Computed values

a shorted capacitor of polar (Pca21) ZrO2 (001) between Ti-ended TiN(111) electrodes, 8 cation planes thick, rock-salt TiN strained to fit the film, abrupt single-domain model, polarization counted from cubic fluorite, with 1/2 N added for each outermost cation at its top interface, polarized away from the top interface by PBEsol on r²SCAN+rVV10 geometries (remark: not checked against measurements; includes any change in the interface's reconstruction) => energy change from the stoichiometric interface (relative to N2 at 0 K, uncorrected) -3.44 eV per N added